Compound, Case, Method, Remark, Result
gaseous FeF2(CO)2, name: dicarbonyldifluoroiron, ωB97M-V//ωB97X-D3(BJ), a ground state's spin is unsure; spin-contaminated, Fe-centred 3d character of the orbital holding the additional electron in the structurally relaxed anion 39 %; C-centred 2p character of the orbital holding the additional electron in the structurally relaxed anion 32 %; O-centred 2p character of the orbital holding the additional electron in the structurally relaxed anion 17 %; F-centred 2p character of the orbital holding the additional electron in the structurally relaxed anion 7 %; fraction of the excess-electron orbital not spanned by the occupied free-atom shells at the anion equilibrium geometry 4 %; RMS orbital radius of the additional electron in the relaxed negative ion 1.7 Å
gaseous FeI2(CO), name: carbonyldiiodoiron, ωB97M-V//ωB97X-D3(BJ), -, Fe-centred 3d character of the orbital holding the additional electron in the structurally relaxed anion 60 %; I-centred 5p character of the orbital holding the additional electron in the structurally relaxed anion 15 %; C-centred 2p character of the orbital holding the additional electron in the structurally relaxed anion 13 %; O-centred 2p character of the orbital holding the additional electron in the structurally relaxed anion 9 %; RMS orbital radius of the additional electron in the relaxed negative ion 1.8 Å
gaseous Fe(CO)3(CNMe), name: tricarbonyl(methyl isocyanide)iron, ωB97M-V//ωB97X-D3(BJ), -, Fe-centred 3d character of the orbital holding the additional electron in the structurally relaxed anion 39 %; C-centred 2p character of the orbital holding the additional electron in the structurally relaxed anion 35 %; N-centred 2p character of the orbital holding the additional electron in the structurally relaxed anion 10 %; O-centred 2p character of the orbital holding the additional electron in the structurally relaxed anion 6 %; RMS orbital radius of the additional electron in the relaxed negative ion 1.9 Å
gaseous FeF2(CO)3, name: tricarbonyldifluoroiron, ωB97M-V//ωB97X-D3(BJ), a ground state's spin is unsure, Fe-centred 3d character of the orbital holding the additional electron in the structurally relaxed anion 69 %; C-centred 2s character of the orbital holding the additional electron in the structurally relaxed anion 10 %; C-centred 2p character of the orbital holding the additional electron in the structurally relaxed anion 8 %; F-centred 2p character of the orbital holding the additional electron in the structurally relaxed anion 7 %; RMS orbital radius of the additional electron in the relaxed negative ion 1.2 Å